First-principles data

ωB97X-D3(BJ) predicts that the gas-phase oxidative addition Ir(hfac)(CO)2 + H2 → IrH2(hfac)(CO)2 (hfac: hexafluoroacetylacetonate) has an activation entropy at 298 K and 1 bar relative to the separated reactants on the singlet surface of -110.4 J/(mol K) and a ΔZPE‡ (singlet, relative to separated reactants) of 10.3 kJ/mol.

hybrid DFT (HSE06) gives P42/nmc-phase ZrO2 with 6.25% Al and 6.25% Y cation substitution, compensated by vacancies on 3.12% of the O sites (unstressed, disorder represented by a single Zr28Al2Y2O62 quasirandom cell) (remark: not checked against measurements; the tetragonal cell is distorted, and is tetragonal only on average) a direction-averaged optical permittivity of 4.56.

r2SCAN on HSE06 geometries gives the vacancy-Al pair (VC–AlSi) in 4H-SiC (4H polytype, charge 0, spin 1/2, on the hexagonal site of C and the quasi-cubic site of Si, about Cs symmetry, nucleus: Si with 4 C at 1.88 Å, 3.01 Å from the atom with the most spin) a spin density integrated over the atom's Voronoi cell of 0.021 electrons.

r2SCAN+rVV10 predicts that w-Al0.67Sc0.33N:La with La at 8.33% of cation sites ((0001) film, biaxial strain ε = -2%, one Al28Sc16La4N48 quasirandom cell, lowest-lying unconstrained +P to −P path found, 48 f.u.) (remark: not checked against measurements) has an energy barrier to polarisation reversal, ΔEb of 61.2 meV per formula unit.

rev-vdW-DF2//r2SCAN+rVV10 gives the reaction [C2H5O]* + Ru(dmbd)(CO)3 → [C2H5O]Ru(dmbd)(CO)2* + CO (Ru(dmbd)(CO)3 = tricarbonyl(2,3-dimethylbutadiene)ruthenium) at a full inhibitor layer of ethanol (bound by EtOH → C2H5O* + ½ H2; 5.7 per nm²) on bare (0001) face of ruthenium (lateral cell area: 1.57 nm²) (remark: not checked against measurements; a spectator ligand has slipped on or left its metal; an unconfirmed saddle) a TS energy relative to separated reactants of 1.98 eV and a ΔE‡ (from the adsorbed state) of 2.36 eV.

DFT (r2SCAN) gives Ta on Al's site in wurtzite AlN [P63mc] a shortest Ta–N bond length, q = +1 of 1.97 Å, an off-center distance of the Ta dopant, charge state +1 of 0.18 Å, a shortest Ta–N bond length, q = 0 of 2.06 Å, an off-center distance of the Ta dopant, charge state 0 of 0.31 Å, a shortest Ta–N bond length, q = -1 of 2.08 Å and an off-center distance of the Ta dopant, charge state -1 of 0.27 Å.

rev-vdW-DF2 predicts that CH3CH(CH)NCHCH adsorbed on Ni/Si-terminated NiSi(010) (axes b < a < c) has a d(C_ads–Si_surf), shortest of 1.84 Å, a d(C_ads–Ni_surf), shortest of 2.09 Å, a d(N_ads–Si_surf), shortest of 1.81 Å, a largest C-C bond length inside the adsorbate of 1.53 Å and a max. C-N bond length (adsorbate) of 1.48 Å.

ωB97M-V//PBE0-D3(BJ) gives the gas-phase reaction SiBr → Si + Br a bond dissociation enthalpy, ΔH_298 of 360.1 kJ/mol, a Gibbs energy change on reaction at 298 K and 1 bar of 332 kJ/mol, a Gibbs energy change on reaction at 500 K and 1 bar of 312 kJ/mol and a Gibbs energy change on reaction at 700 K and 1 bar of 292 kJ/mol.

PBE0-D3(BJ)//ωB97X-D3(BJ) predicts that the gas-phase dissociative ionization e⁻ + IrCp(CO)2 → IrCp(CO)⁺ + CO + 2 e⁻ (remark: not checked against measurements) has a thermodynamic threshold (T = 0 K) of 10.04 eV.

r2SCAN+rVV10 gives the reaction Zn-O + H2O → Zn-OH + H-O of one molecule with one Zn-O bond in InGaZnO4 in the amorphous state (at one 2.05 Å bond chosen for a low-lying TS, where the attacked Zn has 4 O neighbors and the leaving O has 2 Ga and 2 Zn, at 99°, 113° and 126° to the bond) (remark: not checked against measurements; a learned potential made the glass; other bonds change too; the search is unsure in glasses with a metal) an energy of the molecular precursor state relative to the gas-phase molecule plus the empty glass of -1.21 eV.

r2SCAN+rVV10 predicts that the etch step (*N)SiF3 + HF(g) → *NH + SiF4(g) (HF breaking the last Si-N back bond; once the site has reacted with 2 HF) on (0001) face of beta-Si3N4 carrying 6.0 OH and 6.0 NH groups per square nanometer (periodic slab with a lateral area of 1.50 nm²) (remark: this method missed its lab check on barriers; a higher saddle may lie on the way; the reference surface relaxed to a lower form; the surface is metastable, as it has a lower form) has an intrinsic activation barrier (referenced to the adsorbed reactants) of 0.93 eV, a barrier height relative to the separated reactants of 0.25 eV and a reverse activation energy relative to the adsorbed products of 1.29 eV.

scalar-relativistic MP2 predicts that a two-atom system of uncharged N and K in free space (different orbitals for different spins, lowest state found) (remark: unlike r2SCAN's) has a number of unpaired electrons (nα − nβ) at r = 0.15 Å of 0.00, a number of unpaired electrons (nα − nβ) at r = 0.2 Å of 0.00, a number of unpaired electrons (nα − nβ) at r = 0.25 Å of 0.00 and a number of unpaired electrons (nα − nβ) at r = 0.3 Å of 0.00.